DFT results

At the MACE-MPA-0 (machine-learned potential) level, Ba1 O9 Pb2 Ti3 in Cmmm, orthorhombic shows a cell volume per atom of 12.8 Å³/atom.